According to rigid-ion Morse (force field), MnGeO<sub>3</sub> ilmenite (under uniaxial strain of -3.6% in the [0001] direction, other dimensions fixed) has a strain energy per atom of 11.80 meV per atom and a uniaxial stress (tension positive) of -10.28 GPa. At the PBE level, hcp Co (space group P63/mmc) (+1.6% biaxial strain in the (0001) plane, other dimensions held) (remark: doubtful) shows a strain energy per atom of 8.920 meV per atom. At the PET-OMAD-S (machine-learned potential) level, HfTiCSi (space group Pmn2<sub>1</sub>, No. 31) ((001) plane strained biaxially by +2.4%) shows a strain energy per atom of 18.66 meV per atom and a direction-averaged in-plane stress σ<sub>ip</sub> (positive for tension) of 9.058 GPa. At the PBE+D3 level, MgZnO<sub>2</sub> (space group P4/mmm, No. 123) (under uniaxial strain of -4.5% in the [100] direction, other dimensions fixed) shows a strain energy per atom of 20.24 meV per atom and a uniaxial stress (tension positive) of -15.58 GPa. According to PET-MAD-S 1.6 (machine-learned potential), alpha-WP<sub>2</sub> (under uniaxial strain of +2.4% in the [001] direction, other dimensions fixed) has a strain energy per atom of 8.097 meV per atom and a uniaxial stress (tension positive) of 7.213 GPa. According to PET-OMAD-S+D3(BJ) (machine-learned potential), Cs<sub>2</sub>Au<sub>2</sub>I<sub>3</sub>Cl<sub>3</sub> (space group Fmm2, No. 42) (-2.4% uniaxial strain parallel to [001]) has a strain energy per atom of 2.501 meV per atom and a uniaxial stress (tension positive) of -1.095 GPa. According to PET-OMat-S (machine-learned potential), Ba<sub>2</sub>HfO<sub>4</sub> (space group I4/mmm, No. 139) (under uniaxial strain of -3% in the [001] direction, other dimensions fixed) has a strain energy per atom of 9.802 meV per atom and a uniaxial stress (tension positive) of -6.497 GPa. According to MACE-MPA-0 (machine-learned potential), rhombohedral BiFeO<sub>3</sub> (+1.5% biaxial strain in (0001), no Poisson relaxation) has a strain energy per atom of 5.610 meV per atom and a direction-averaged in-plane stress σ<sub>ip</sub> (positive for tension) of 4.399 GPa. According to PBEsol, stannite Cu2HgSiTe4 (space group I-42m) (-3.6% biaxial strain in the (001) plane, other dimensions held) has a strain energy per atom of 30.51 meV per atom and a direction-averaged in-plane stress σ<sub>ip</sub> (positive for tension) of -5.329 GPa. At the PET-MAD-S 1.6+D3(BJ) (machine-learned potential) level, InGaSSe (space group P-3m1) (+2.4% biaxial strain in the (0001) plane) shows a strain energy per atom of 8.862 meV per atom and a direction-averaged in-plane stress σ<sub>ip</sub> (positive for tension) of 2.235 GPa. At the PET-OMAD-S (machine-learned potential) level, HgBe<sub>3</sub>S<sub>2</sub>Se<sub>2</sub> (space group Pmm2, No. 25) (+2% biaxial strain in (010), no Poisson relaxation) shows a strain energy per atom of 7.960 meV per atom and a direction-averaged in-plane stress σ<sub>ip</sub> (positive for tension) of 3.416 GPa. At the r2SCAN level, cubic Ga6InAlSb8 (space group F-43m) (+2% biaxial strain in the (110) plane) shows a strain energy per atom of 7.966 meV per atom and a direction-averaged in-plane stress σ<sub>ip</sub> (positive for tension) of 2.133 GPa.